DFT results

Within PET-OMat-S (machine-learned potential), Cd₂AlCr₃S₈ (space group #166) is found to have a formation enthalpy of -0.78 eV/atom.

The (010) surface of Hf2Ta3C5 (space group Immm) (6.8 Å film) was studied in WC, where its electronic DOS in a window of about ±0.2 eV centered on the Fermi energy equals 0.201 states/eV per atom.

Within GGA-PBE, a neutral Si-site vacancy (V_Si) in zinc blende Si₀.₅Ge₀.₅ (space group #216) (54 atoms/cell) (remark: doubtful) is found to have a net magnetic moment of the simulation cell (spin only) of 0.245 μ_B and a maximum spin magnetic moment on a single atom of 0.014 μ_B.

TiIrO₄ (space group #14) was studied in GGA-PBEsol, where its volume equals 10.5 Å³ per atom.

A neutral C interstitial in Ge7C (space group P-43m) (32-atom cell, C-rich) was studied in PET-OMAD-S (machine-learned potential), where its defect formation energy equals 2.05 eV.

Within rVV10, NbSnSeS₃ (space group #6) is found to have a DOS at the Fermi level of 0.479 states/eV per atom.

Within GGA-PBEsol, the (010) surface of TiMoSi2 (space group P21/m) (4.0 Å film) is found to have an electronic DOS in a window of about ±0.2 eV centered on the Fermi energy of 0.732 states/eV per atom.

A sheet of diphosphorus trisulfide (P₂S₃) (space group #2) (2 ML) was studied in GLLB-SC, where its calculated smallest direct gap equals 3.448 eV.

Within optB88-vdW, ordered Hf₁.₅Zr₁.₅C₂N (space group #150) is found to have an electronic DOS in a window of about ±0.4 eV centered on the Fermi energy of 0.291 states/eV per atom.

The (110) surface of MgLuLi₂ (space group #225) (7.5 Å slab) was studied in GGA-PBE, where its surface energy equals 0.75 J/m2.

The (11-20) surface of alpha-LiGaO2 (space group R-3m) (4.4 Å film) was studied in HSE06@PBE, where its calculated smallest direct gap equals 3.706 eV. Experimentally, bulk LiGaO2 (orthorhombic, Pna21) has a band gap of 5.6 eV.

Within GGA-PBEsol, a neutral Fe-site vacancy (V_Fe) in Zr₂Fe (space group #140) (24 atoms/cell) is found to have a mean radial displacement of the defect's first coordination shell (positive outward) of 0.020 Å and a largest host-atom relaxation distance of 0.034 Å.

The (10-11) surface of alpha-Al2O3 (space group R-3c) (9.9 Å film) was studied in r²SCAN+D3(BJ), where its CBM depth below vacuum equals 2.87 eV. In experiments on Al2O3 (amorphous), the electron affinity is 3 eV.

Within RPBE, the (110) surface of ZnPb (space group #221) (15.5 Å slab) (remark: doubtful: it includes the strain energy of another functional's geometry) is found to have a surface energy of 0.21 J/m2.

The (100) surface of stishovite (SiO2) (space group P42/mnm) (10.5 Å film) was studied in WC, where its ionization potential (IP) equals 8.47 eV. In experiments on SiO2 (amorphous), the ionisation energy is 9.4 eV.

The (11-20) surface of LiBaBi (space group P-6m2) (12.1 Å film) was studied in GGA-PBEsol, where its surface energy equals 0.66 J/m2.